## isolated slab with 5 metal-atom layers built from bulk P21/c Hf0.5Zr0.5O2 in the (111) orientation, Hf/Zr/Hf/Zr plane sequence, 4 O replaced per side per 49 Å² cell, with 2 F for every O removed
r2SCAN+rVV10 results
remark: not checked against measurements
bond length averaged over surface fluorine atoms attached to 1 cation: 1.89 angstrom
average atoms-in-molecules (AIM) charge per surface F atom bonded to 1 cation: -0.66 e
⟨M–F⟩ bond length of 2-coordinated surface F atoms: 2.15 angstrom
mean Bader charge of 2-coordinate fluorine at the surface: -0.75 e
⟨M–F⟩ bond length of 3-coordinated surface F atoms: 2.25 angstrom
mean Bader charge of 3-coordinate fluorine at the surface: -0.77 e